3C-silicon carbide, substitutional Ge on the C site by r²SCAN (remark: this charge state isn't settled) → distance between Ge and its nearest neighbor Si in the +2 charge state 2.18 Å, Ge off-site displacement, q = +2 0.03 Å